Simulation summary

When SrNbF6 in C2 is calculated with r2SCAN meta-GGA, the electron DOS effective mass is 36 m₀, the effective density of states in the conduction band at 300 K is 5.5e+21 per cm³, the energy of the next same-spin conduction band above the lowest conduction band is 0.02 eV, the hole DOS effective mass is 32 m₀, the effective valence band density of states (300 K) is 4.5e+21 per cm³ and the ΔE to next VB (same spin) is 0.00 eV.

When CsK2Ga9 in I-4m2 is calculated with r2SCAN shifted to the HSE06 gap, the computed onset energy in excess of the band gap Eg is 0.22 eV, the direct absorption edge (α = 10 μm⁻¹) is 0.76 eV, the absorption coefficient at 589 nm from direct transitions is 61 per μm and the photovoltaic efficiency limit of a 0.5 μm film from direct optical transitions is 8.4 %.

When BaRhSn5 in P4/mmm is calculated with r2SCAN meta-GGA, the wavelength of the dip in R(λ) is 390 nm and the reflectance at the dip is 56 %.

When KSrF3 in Pnma is calculated with r2SCAN meta-GGA, the Vzz at the K nucleus is -1.62 ×10²¹ V/m², the EFG asymmetry parameter η at the K site is 0.86, the modulus of the potassium nuclear quadrupole coupling e²Qq/h is 2.36 MHz, the highest nuclear quadrupole resonance frequency of potassium is 1.31 MHz, the Vzz at the Sr nucleus is 2.40 ×10²¹ V/m² and the EFG asymmetry parameter η at the Sr site is 0.21.

We ran r2SCAN meta-GGA on Ti2Ni2RhIrAl2 in P-4m2 and found that its 3d orbital population per Ti atom (occupied states) is 2.9, its Ti 3d-band center vs. VBM (occupied states) is -2.73 eV, its 3d orbital population per Ni atom (occupied states) is 8.8, its Ni 3d-band center vs. VBM (occupied states) is -2.57 eV, its 4d orbital population per Rh atom (occupied states) is 8.4 and its Rh 4d-band center vs. VBM (occupied states) is -3.43 eV.

When Sc4GeAsTe2 in P2/m is calculated with r2SCAN meta-GGA, the shear modulus is 50.0 GPa, the Young's modulus is 123 GPa, the lateral contraction ratio ν is 0.23, the mass per unit volume is 5.23 g/cm³, the bulk modulus (K) is 75.7 GPa and the elastic anisotropy (universal index) is 0.39.

We ran r2SCAN meta-GGA on La2SF4 in P4_2/mnm and found that its atomic volume is 16 Å³/atom.

We ran r2SCAN+rVV10 on Sr2PdSb2 in C2/m and found that its optical reflectivity R at 450 nm is 41 %, its optical reflectivity R at 550 nm is 39 %, its optical reflectivity R at 633 nm is 41 % and its optical reflectivity R at 650 nm is 41 %.

When Sr2ZnIn3 in Cm is calculated with r2SCAN meta-GGA, the ⟨q_Bader⟩(Sr) is 1.33 e, the ⟨q_Bader⟩(Zn) is -0.50 e and the ⟨q_Bader⟩(In) is -0.72 e.

When KUCl6 in C2 is calculated with r2SCAN+U, the U local moment is 1.11 μ_B.

When Nb3CrRu2 in Cmmm is calculated with r2SCAN meta-GGA, the ⟨q_Bader⟩(Nb) is 0.91 e, the ⟨q_Bader⟩(Cr) is -0.21 e and the ⟨q_Bader⟩(Ru) is -1.26 e.

We ran r2SCAN meta-GGA on MgCrVS4 in Imma and found that its ⟨V_Bader⟩(Mg) is 6.4 Å3, its ⟨V_Bader⟩(Cr) is 9.8 Å3, its ⟨V_Bader⟩(V) is 9.9 Å3 and its ⟨V_Bader⟩(S) is 26.8 Å3.

We ran r2SCAN+rVV10 on In2ZrBr4Cl2 in C2/m and found that its shortest Zr–Cl bond length is 2.45 Å, its shortest Zr–Br bond length is 2.64 Å and its shortest In–Cl bond length is 3.24 Å.

When FeNi4Ir2 in C2/m is calculated with r2SCAN meta-GGA, the magnetic moment per atom is 1.0 μB/atom.

We ran r2SCAN meta-GGA on GdRh3 in P6_3/mmc (remark: metallic, and in good metals electrons carry most of the heat) and found that its Pugh's ductility index (B/G) is 2.73, its P-wave velocity VP is 4.85 km s⁻¹, its transverse elastic wave velocity vt is 2.41 km s⁻¹, its vm is 2.70 km s⁻¹, its Debye characteristic temperature is 311 K and its amorphous limit of the lattice thermal conductivity is 0.81 W/m-K.

When ZrNbMo in I4mm is calculated with r2SCAN meta-GGA, the CIELAB lightness is 82, the redness (a*) is 0.00, the color parameter b* is 2 and the chroma in the CIE L*a*b* colour space is 2.

We ran r2SCAN+U on CaAgNiF6 in C2/c and found that its electron DOS effective mass is 4.5 m₀, its effective density of states in the conduction band at 300 K is 2.4e+20 per cm³, its energy of the next same-spin conduction band above the lowest conduction band is 0.08 eV, its opposite-spin CB edge relative to the overall CB minimum is 3.98 eV, its effective mass of holes is 2.8 m₀ and its hole DOS effective mass is 2.6 m₀.

When NaCrP2Se6 in C2 is calculated with r2SCAN+rVV10, the average spin moment per Cr atom including induced moments is 3 μ_B.

We ran r2SCAN+rVV10 on Sr2Au2Bi3 in C2/m and found that its optical reflectivity R at 450 nm is 52 %, its optical reflectivity R at 550 nm is 55 %, its optical reflectivity R at 633 nm is 58 % and its optical reflectivity R at 650 nm is 58 %.

We ran r2SCAN meta-GGA on LaZnAl6 in P4/mmm and found that its B0 is 73 GPa.

We ran r2SCAN meta-GGA on Y5RuPt2 in Pbam and found that its worst-axis ρ0λ is 44.0 ×10⁻¹⁶ Ω m².

When Sc3Pd3Zn2 in P6_3/mcm is calculated with r2SCAN meta-GGA, the plasma frequency is 3.27 eV, the root-mean-square Fermi velocity is 2.90 ×10⁵ m/s, the ρ·λ is 14.8 ×10⁻¹⁶ Ω m², the minimum plasma energy ħω_p is 3.06 eV, the maximum plasma frequency is 3.65 eV and the figure of merit ρλ along the optimal transport axis is 11.5 ×10⁻¹⁶ Ω m².

We ran r2SCAN meta-GGA on Fe3Pd4 in C2/m and found that its ΔHf is -0.1 eV atom⁻¹.

When CaBi2F8 in I4/mmm is calculated with HSE06 hybrid DFT, the computed direct band gap is 5.37 eV, the computed electronic band gap Eg with SOC included is 4.54 eV and the computed smallest direct gap including spin–orbit coupling (SOC) is 4.77 eV.